compound, system, functional, remark, standard free energy change ΔG° at 25 °C [kJ/mol]
"aqueous conversion of [Co(C10H8N2)(H2O)4]²⁺ (octahedral, quartet, ligand bound by 2 ring N) to [Co(C10H8N2)(H2O)3]²⁺ (trigonal bipyramidal, quartet, ligand bound by 2 ring N)", "balanced by liquid water; ligand, in any protonation state: 2,2′-bipyridine", PBE0-D3(BJ)/SMD//B3LYP-D4 with no outer waters, not checked against measurements, 7.6
"aqueous conversion of [Ce(C2H6O7P2)(OH)(H2O)5]⁺ (dodecahedral, singlet, ligand bound by 2 phosphoryl O, protonated at alcohol O and phosphoryl O ×2) to [Ce(C2H5O7P2)(H2O)7]⁺ (tricapped trigonal prismatic, singlet, ligand bound by 2 phosphoryl O, protonated at alcohol O and phosphoryl O)", "balanced by liquid water; ligand, in any protonation state: 1-hydroxyethane-1,1-diphosphonate", PBE0-D3(BJ)/SMD//B3LYP-D4 with no outer waters, not checked against measurements, 21.8
"aqueous conversion of [NbO(C10H13N2O8)(H2O)] (distorted pentagonal bipyramidal, singlet, ligand bound by 2 amine N and 3 carboxyl O, protonated at carboxyl O) to [Nb(C10H12N2O8)(OH)] (pentagonal bipyramidal, singlet, ligand bound by 2 amine N and 4 carboxyl O)", "balanced by liquid water; ligand, in any protonation state: ethylenediaminetetraacetate", r²SCAN-D4/SMD//B3LYP-D4 with no outer waters, not checked against measurements, -22.0
"the aqueous conversion of [ReO3(C6H5O2)(H2O)] (distorted octahedral, singlet, ligand bound by 1 phenolic O and 1 phenolic OH, protonated at coordinated phenolic O) to [ReO3(C6H5O2)] (trigonal bipyramidal, singlet, ligand bound by 1 phenolic O and 1 phenolic OH, protonated at coordinated phenolic O)", "balanced by liquid water; ligand, in any protonation state: catecholate", PBE0-D3(BJ)/SMD//B3LYP-D4 with no outer waters, not checked against measurements, -8.4
"aqueous conversion of [Cu(C10H8N2)(H2O)4]²⁺ (octahedral, doublet, ligand bound by 2 ring N) to [Cu(C10H8N2)(H2O)3]²⁺ (square pyramidal, doublet, ligand bound by 2 ring N)", "balanced by liquid water; ligand, in any protonation state: 2,2′-bipyridine", r²SCAN-D4/SMD//B3LYP-D4 with no outer waters, not checked against measurements, 4.2
"the aqueous conversion of [Fe(H3SiO4)2(H2O)4] (octahedral, quintet, ligand bound by 2 O, protonated at O ×6) to [Fe(H3SiO4)2(H2O)2] (tetrahedral, quintet, ligand bound by 2 O, protonated at O ×6)", "balanced by liquid water; ligand, in any protonation state: silicate", LC-ωPBE-D3(BJ)/SMD//B3LYP-D4 with no outer waters, not checked against measurements, -16.0
"aqueous conversion of [Fe(C4H4O6)(OH)(H2O)3]⁻ (distorted trigonal bipyramidal, quintet, ligand bound by 1 carboxyl O, protonated at alcohol O ×2) to [Fe(C4H4O6)(OH)(H2O)2]⁻ (octahedral, quintet, ligand bound by 2 alcohol OH and 1 carboxyl O, protonated at coordinated alcohol O ×2)", "balanced by liquid water; ligand, in any protonation state: L-tartrate", LC-ωPBE-D3(BJ)/SMD//B3LYP-D4 with no outer waters, not checked against measurements, -3.7
"aqueous conversion of [Sn(C3H4N2)2(H2O)3]²⁺ (roughly square pyramidal, singlet, ligand bound by 2 ring N, protonated at ring N ×2) to [Sn(C3H4N2)2(H2O)]²⁺ (trigonal pyramidal, singlet, ligand bound by 2 ring N, protonated at ring N ×2)", "balanced by liquid water; ligand, in any protonation state: pyrazole", r²SCAN-D4/SMD//B3LYP-D4 with no outer waters, not checked against measurements, 4.0
"aqueous conversion of [Ca(SO4)(OH)(H2O)5]⁻ (distorted pentagonal bipyramidal, singlet, ligand bound by 1 sulfuryl O) to [Ca(SO4)(OH)(H2O)6]⁻ (dodecahedral, singlet, ligand bound by 1 sulfuryl O)", "balanced by liquid water; ligand, in any protonation state: sulfate", ωB97M-V/SMD//B3LYP-D4 with no outer waters, not checked against measurements, 7.0
"aqueous conversion of [Hf(C3H6NO3)(OH)3(H2O)] (distorted octahedral, singlet, ligand bound by 1 alcohol O and 1 carboxyl O, protonated at amine N) to [Hf(C3H6NO3)(OH)3(H2O)] (octahedral, singlet, ligand bound by 1 amine N and 1 carboxyl O, protonated at alcohol O)", "ligand, in any protonation state: L-serinate", ωB97M-V/SMD//B3LYP-D4 with no outer waters, not checked against measurements, -17.1
"aqueous conversion of [Ce(C2H4NO2)3(H2O)3] (tricapped trigonal prismatic, doublet, ligand bound by 3 amine N and 3 carboxyl O) to [Ce(C2H4NO2)3(H2O)2] (dodecahedral, doublet, ligand bound by 3 amine N and 3 carboxyl O)", "balanced by liquid water; ligand, in any protonation state: glycinate", ωB97M-V/SMD//B3LYP-D4 with no outer waters, not checked against measurements, -1.9
"aqueous conversion of [Mg(C4H5O6)(H2O)5]⁺ (octahedral, singlet, ligand bound by 1 carboxyl O, protonated at alcohol O ×2 and carboxyl O) to [Mg(C4H5O6)(H2O)3]⁺ (octahedral, singlet, ligand bound by 1 alcohol OH and 2 carboxyl O, protonated at alcohol O, carboxyl O and coordinated alcohol O)", "balanced by liquid water; ligand, in any protonation state: L-tartrate", r²SCAN-D4/SMD//B3LYP-D4 with no outer waters, not checked against measurements, 5.7
"aqueous conversion of [Ga(C3H4N2)2(OH)(H2O)3]²⁺ (octahedral, singlet, ligand bound by 2 ring N, protonated at ring N ×2) to [Ga(C3H4N2)2(OH)(H2O)2]²⁺ (trigonal bipyramidal, singlet, ligand bound by 2 ring N, protonated at ring N ×2)", "balanced by liquid water; ligand, in any protonation state: imidazole", PBE0-D3(BJ)/SMD//B3LYP-D4 with no outer waters, not checked against measurements, -3.4
"aqueous conversion of [La(H2PO4)2(H2O)7]⁺ (tricapped trigonal prismatic, singlet, ligand bound by 2 phosphoryl O, protonated at phosphoryl O ×4) to [La(H2PO4)2(H2O)5]⁺ (dodecahedral, singlet, ligand bound by 3 phosphoryl O, protonated at phosphoryl O ×4)", "balanced by liquid water; ligand, in any protonation state: phosphate", LC-ωPBE-D3(BJ)/SMD//B3LYP-D4 with no outer waters, not checked against measurements, -16.0
"aqueous conversion of [TeO2(C2H4NO2)2(OH)]⁻ (distorted octahedral, singlet, ligand bound by 2 amine N and 1 carboxyl O) to [TeO(C2H4NO2)2(OH)3]⁻ (octahedral, singlet, ligand bound by 2 amine N)", "balanced by liquid water; ligand, in any protonation state: glycinate", LC-ωPBE-D3(BJ)/SMD//B3LYP-D4 with no outer waters, not checked against measurements, 5.7
"the aqueous conversion of [Co(C6H8N3O2)(H2O)3]⁺ (octahedral, quartet, ligand bound by 1 amine N, 1 carboxyl O and 1 ring N, protonated at ring N) to [Co(C6H8N3O2)(H2O)4]⁺ (octahedral, quartet, ligand bound by 1 amine N and 1 ring N, protonated at ring N)", "balanced by liquid water; ligand, in any protonation state: L-histidinate", PBE0-D3(BJ)/SMD//B3LYP-D4 with no outer waters, not checked against measurements, 20.5
"aqueous conversion of [Hf(C4H5NO4)(OH)2(H2O)3] (dodecahedral, singlet, ligand bound by 1 amine N and 2 carboxyl O) to [Hf(C4H5NO4)(OH)2(H2O)] (octahedral, singlet, ligand bound by 1 amine N and 2 carboxyl O)", "balanced by liquid water; ligand, in any protonation state: iminodiacetate", PBE0-D3(BJ)/SMD//B3LYP-D4 with no outer waters, not checked against measurements, -26.0
"aqueous conversion of [Cr(C4H5O6)(H2O)4]²⁺ (octahedral, quartet, ligand bound by 1 alcohol OH and 1 carboxyl O, protonated at alcohol O, carboxyl O and coordinated alcohol O) to [Cr(C4H5O6)(H2O)5]²⁺ (octahedral, quartet, ligand bound by 1 carboxyl O, protonated at alcohol O ×2 and carboxyl O)", "balanced by liquid water; ligand, in any protonation state: L-tartrate", PBE0-D3(BJ)/SMD//B3LYP-D4 with no outer waters, not checked against measurements, -2.9
"aqueous conversion of [Fe(C3H4N2)2(H2O)4]²⁺ (octahedral, quintet, ligand bound by 2 ring N, protonated at ring N ×2) to [Fe(C3H4N2)2(H2O)3]²⁺ (trigonal bipyramidal, quintet, ligand bound by 2 ring N, protonated at ring N ×2)", "balanced by liquid water; ligand, in any protonation state: imidazole", ωB97M-V/SMD//B3LYP-D4 with no outer waters, not checked against measurements, 10.2
"the aqueous conversion of [Cd(C3H2O4)2(H2O)3]²⁻ (octahedral, singlet, ligand bound by 3 carboxyl O) to [Cd(C3H2O4)2(H2O)2]²⁻ (trigonal bipyramidal, singlet, ligand bound by 3 carboxyl O)", "balanced by liquid water; ligand, in any protonation state: malonate", PBE0-D3(BJ)/SMD//B3LYP-D4 with no outer waters, not checked against measurements, -1.7
"aqueous conversion of [ZnBr2(H2O)2] (tetrahedral, singlet) to [ZnBr2(H2O)3] (trigonal bipyramidal, singlet)", H₂O(l) used to balance the equation, r²SCAN-D4/SMD//B3LYP-D4 with no outer waters, not checked against measurements, 3.8
"aqueous conversion of [Mg(C6H6O7)(H2O)3] (octahedral, singlet, ligand bound by 1 alcohol OH and 2 carboxyl O, protonated at carboxyl O and coordinated alcohol O) to [Mg(C6H6O7)(H2O)5] (octahedral, singlet, ligand bound by 1 carboxyl O, protonated at alcohol O and carboxyl O)", "balanced by liquid water; ligand, in any protonation state: citrate", ωB97M-V/SMD//B3LYP-D4 with 12 explicit outer waters and a learned potential's vibrations, not checked against measurements; unsure by about 10 kJ/mol, 2.0
"the aqueous conversion of [Ce(H3SiO4)2(OH)(H2O)4] (capped octahedral, doublet, ligand bound by 2 O, protonated at O ×6) to [Ce(H2SiO4)(H3SiO4)(H2O)6] (dodecahedral, doublet, ligand bound by 2 O, protonated at O ×5)", "balanced by liquid water; ligand, in any protonation state: silicate", ωB97M-V/SMD//B3LYP-D4 with 12 explicit outer waters and a learned potential's vibrations, not checked against measurements; unsure by about 10 kJ/mol, 14.0
"aqueous conversion of [Sn(NH3)(H2O)4]²⁺ (square pyramidal, singlet) to [Sn(NH3)(H2O)5]²⁺ (pentagonal pyramidal, singlet)", H₂O(l) used to balance the equation, ωB97M-V/SMD//B3LYP-D4 with 12 explicit outer waters and a learned potential's vibrations, not checked against measurements; unsure by about 10 kJ/mol, 12.0